DFT results

| compound | symmetry | system | theory | remark | result |
|---|---|---|---|---|---|
| Ca2MgPd2 | Immm | averaged over orientations, single crystal with fully diffuse surfaces | PBEsol + a Boltzmann size-effect model | not checked against measurements; its bulk resistivity comes from a calculation that missed its lab check | resistivity of a 5 nm wide square wire at 295 K 36.2 μΩ·cm; resistivity of a 10 nm wide square wire at 295 K 21.6 μΩ·cm; resistivity of a 20 nm wide square wire at 295 K 14.1 μΩ·cm; resistivity of a 50 nm wide square wire at 295 K 9.58 μΩ·cm |
| CaAg2Ge2 | I4/mmm | averaged over orientations, single crystal with fully diffuse surfaces | r2SCAN+SOC + a Boltzmann size-effect model | not checked against measurements; its bulk resistivity comes from a calculation that missed its lab check | resistivity of a 5 nm wide square wire at 295 K 44.6 μΩ·cm; resistivity of a 10 nm wide square wire at 295 K 28.2 μΩ·cm; resistivity of a 20 nm wide square wire at 295 K 19.9 μΩ·cm; resistivity of a 50 nm wide square wire at 295 K 14.9 μΩ·cm |
| rock-salt niobium carbide | - | (110) surface orientation, [1-10] transport direction, no grain boundaries, purely diffuse surface scattering | r2SCAN + a Boltzmann size-effect model | not checked against measurements; its bulk resistivity comes from a calculation that missed its lab check | resistivity of a 5 nm wide square wire at 295 K 38.2 μΩ·cm; resistivity of a 10 nm wide square wire at 295 K 30.9 μΩ·cm; resistivity of a 20 nm wide square wire at 295 K 27.6 μΩ·cm |
| D022 VNi3 | I4/mmm | (111) top surface, current in that plane and perpendicular to [1-10], single crystal with fully diffuse surfaces | r2SCAN + a Boltzmann size-effect model | not checked against measurements; its bulk resistivity comes from a calculation that missed its lab check | resistivity of a 5 nm wide square wire at 295 K 34.3 μΩ·cm; resistivity of a 10 nm wide square wire at 295 K 23.3 μΩ·cm; resistivity of a 20 nm wide square wire at 295 K 17.8 μΩ·cm |
| Au2Be | #139 | J ⟂ [010] within the (100) surface plane, single crystal, Fuchs-Sondheimer-type diffuse surfaces with p = 0 | r2SCAN + a Boltzmann size-effect model | not checked against measurements; its bulk resistivity comes from a calculation that missed its lab check | resistivity of a 5 nm wide square wire at 295 K 23.6 μΩ·cm; resistivity of a 10 nm wide square wire at 295 K 15.7 μΩ·cm; resistivity of a 20 nm wide square wire at 295 K 11.8 μΩ·cm |
| NPV3 | #63 | J ⟂ [100] within the (001) surface plane, single crystal, Fuchs-Sondheimer-type diffuse surfaces with p = 0 | r2SCAN + a Boltzmann size-effect model | not checked against measurements; its bulk resistivity comes from a calculation that missed its lab check; the mean free path is too short for Boltzmann transport to be reliable | resistivity of a 5 nm wide square wire at 295 K 135 μΩ·cm; resistivity of a 10 nm wide square wire at 295 K 113 μΩ·cm; resistivity of a 20 nm wide square wire at 295 K 103 μΩ·cm |
| Al3Ru2 | #139 | J ⟂ [100] within the (001) surface plane, single crystal, Fuchs-Sondheimer-type diffuse surfaces with p = 0 | r2SCAN + a Boltzmann size-effect model | not checked against measurements; its bulk resistivity comes from a calculation that missed its lab check | resistivity of a 5 nm wide square wire at 295 K 20.6 μΩ·cm; resistivity of a 10 nm wide square wire at 295 K 13.6 μΩ·cm; resistivity of a 20 nm wide square wire at 295 K 9.92 μΩ·cm |
| L12 NbZn3 | #221 | J ⟂ [001] within the (110) surface plane, single crystal, Fuchs-Sondheimer-type diffuse surfaces with p = 0 | r2SCAN + a Boltzmann size-effect model | not checked against measurements; its bulk resistivity comes from a calculation that missed its lab check | resistivity of a 5 nm wide square wire at 295 K 33.5 μΩ·cm; resistivity of a 10 nm wide square wire at 295 K 23.4 μΩ·cm; resistivity of a 20 nm wide square wire at 295 K 17.7 μΩ·cm |
| fluorite-type In2Pt | - | (110) surface orientation, [1-10] transport direction, no grain boundaries, purely diffuse surface scattering | r2SCAN + a Boltzmann size-effect model | not checked against measurements; its bulk resistivity comes from a calculation that missed its lab check | resistivity of a 5 nm wide square wire at 295 K 26.0 μΩ·cm; resistivity of a 10 nm wide square wire at 295 K 15.6 μΩ·cm; resistivity of a 20 nm wide square wire at 295 K 10.4 μΩ·cm |
| B19 IrW | #51 | J ⟂ [100] within the (010) surface plane, single crystal, Fuchs-Sondheimer-type diffuse surfaces with p = 0 | r2SCAN + a Boltzmann size-effect model | not checked against measurements; its bulk resistivity comes from a calculation that missed its lab check | resistivity of a 5 nm wide square wire at 295 K 30.2 μΩ·cm; resistivity of a 10 nm wide square wire at 295 K 20.5 μΩ·cm; resistivity of a 20 nm wide square wire at 295 K 15.7 μΩ·cm |
| Heusler AlCu2Hf | #225 | J ⟂ [110] within the (001) surface plane, single crystal, Fuchs-Sondheimer-type diffuse surfaces with p = 0 | r2SCAN + a Boltzmann size-effect model | not checked against measurements; its bulk resistivity comes from a calculation that missed its lab check | resistivity of a 5 nm wide square wire at 295 K 39.0 μΩ·cm; resistivity of a 10 nm wide square wire at 295 K 25.1 μΩ·cm; resistivity of a 20 nm wide square wire at 295 K 18.5 μΩ·cm |
| AlB2-type scandium diboride | #191 | J ⟂ [11-20] within the (0001) surface plane, single crystal, Fuchs-Sondheimer-type diffuse surfaces with p = 0 | r2SCAN + a Boltzmann size-effect model | not checked against measurements; its bulk resistivity comes from a calculation that missed its lab check | resistivity of a 5 nm wide square wire at 295 K 26.2 μΩ·cm; resistivity of a 10 nm wide square wire at 295 K 17.3 μΩ·cm; resistivity of a 20 nm wide square wire at 295 K 12.6 μΩ·cm |
| hcp calcium | #194 | J ⟂ [-12-10] within the (10-10) surface plane, single crystal, Fuchs-Sondheimer-type diffuse surfaces with p = 0 | r2SCAN + a Boltzmann size-effect model | not checked against measurements | resistivity of a 5 nm wide square wire at 295 K 27.1 μΩ·cm; resistivity of a 10 nm wide square wire at 295 K 17.3 μΩ·cm; resistivity of a 20 nm wide square wire at 295 K 12.1 μΩ·cm |
| B27-titanium monoboride | - | (010) surface orientation, [001] transport direction, no grain boundaries, purely diffuse surface scattering | r2SCAN + a Boltzmann size-effect model | not checked against measurements; its bulk resistivity comes from a calculation that missed its lab check | resistivity of a 5 nm wide square wire at 295 K 56.8 μΩ·cm; resistivity of a 10 nm wide square wire at 295 K 38.6 μΩ·cm; resistivity of a 20 nm wide square wire at 295 K 29.8 μΩ·cm |
| Al8Mo3 | #12 | (001) surface orientation, [010] transport direction, no grain boundaries, purely diffuse surface scattering | r2SCAN + a Boltzmann size-effect model | not checked against measurements; its bulk resistivity comes from a calculation that missed its lab check; it has a gap in HSE06, so may be no metal | resistivity of a 5 nm wide square wire at 295 K 2140 μΩ·cm; resistivity of a 10 nm wide square wire at 295 K 1350 μΩ·cm; resistivity of a 20 nm wide square wire at 295 K 907 μΩ·cm |
| orthorhombic nickel monosilicide | #62 | J ⟂ [100] within the (011) surface plane, single crystal, Fuchs-Sondheimer-type diffuse surfaces with p = 0 | r2SCAN + a Boltzmann size-effect model | not checked against measurements; its bulk resistivity comes from a calculation that missed its lab check | resistivity of a 5 nm wide square wire at 295 K 38.2 μΩ·cm; resistivity of a 10 nm wide square wire at 295 K 23.6 μΩ·cm; resistivity of a 20 nm wide square wire at 295 K 16.2 μΩ·cm |
| rock-salt zirconium nitride | - | monocrystalline, zero surface specularity, mean over crystallographic orientations | RPBE + a Boltzmann size-effect model | not checked against measurements; its bulk resistivity comes from a calculation that missed its lab check; the phonons aren't converged | resistivity of a 5 nm wide square wire at 295 K 27.0 μΩ·cm; resistivity of a 10 nm wide square wire at 295 K 20.1 μΩ·cm; resistivity of a 20 nm wide square wire at 295 K 16.8 μΩ·cm; resistivity of a 50 nm wide square wire at 295 K 15.0 μΩ·cm |
| Rh3W | #194 | monocrystalline, zero surface specularity, mean over crystallographic orientations | PBEsol + a Boltzmann size-effect model | not checked against measurements; its bulk resistivity comes from a calculation that missed its lab check | resistivity of a 5 nm wide square wire at 295 K 41.5 μΩ·cm; resistivity of a 10 nm wide square wire at 295 K 30.3 μΩ·cm; resistivity of a 20 nm wide square wire at 295 K 24.6 μΩ·cm; resistivity of a 50 nm wide square wire at 295 K 21.2 μΩ·cm |
| Ni3Sb | #59 | upper face (001), I parallel to the (001) plane and ⊥ [100], single grain, diffuse surfaces (p = 0), lattice parameters with a less than b | r2SCAN + a Boltzmann size-effect model | not checked against measurements; its bulk resistivity comes from a calculation that missed its lab check | resistivity of a 5 nm wide square wire at 295 K 42.0 μΩ·cm; resistivity of a 10 nm wide square wire at 295 K 28.3 μΩ·cm; resistivity of a 20 nm wide square wire at 295 K 21.4 μΩ·cm |
| L12 Rh3Zr | - | J ⟂ [100] within the (001) surface plane, single crystal, Fuchs-Sondheimer-type diffuse surfaces with p = 0 | r2SCAN + a Boltzmann size-effect model | not checked against measurements; its bulk resistivity comes from a calculation that missed its lab check | resistivity of a 5 nm wide square wire at 295 K 23.3 μΩ·cm; resistivity of a 10 nm wide square wire at 295 K 17.7 μΩ·cm; resistivity of a 20 nm wide square wire at 295 K 14.7 μΩ·cm |
| CaCu2Ge2 | #139 | (100) surface orientation, [010] transport direction, no grain boundaries, purely diffuse surface scattering | r2SCAN + a Boltzmann size-effect model | not checked against measurements; its bulk resistivity comes from a calculation that missed its lab check | resistivity of a 5 nm wide square wire at 295 K 43.1 μΩ·cm; resistivity of a 10 nm wide square wire at 295 K 27.0 μΩ·cm; resistivity of a 20 nm wide square wire at 295 K 19.0 μΩ·cm |
| δ-AuSn | #194 | (10-10) surface orientation, [-12-10] transport direction, no grain boundaries, purely diffuse surface scattering | r2SCAN + a Boltzmann size-effect model | not checked against measurements; its bulk resistivity comes from a calculation that missed its lab check | resistivity of a 5 nm wide square wire at 295 K 33.7 μΩ·cm; resistivity of a 10 nm wide square wire at 295 K 22.0 μΩ·cm; resistivity of a 20 nm wide square wire at 295 K 16.2 μΩ·cm |
| GeMgNi | #62 | J ⟂ [100] within the (011) surface plane, single crystal, Fuchs-Sondheimer-type diffuse surfaces with p = 0 | r2SCAN + a Boltzmann size-effect model | not checked against measurements; its bulk resistivity comes from a calculation that missed its lab check | resistivity of a 5 nm wide square wire at 295 K 45.6 μΩ·cm; resistivity of a 10 nm wide square wire at 295 K 30.7 μΩ·cm; resistivity of a 20 nm wide square wire at 295 K 23.0 μΩ·cm |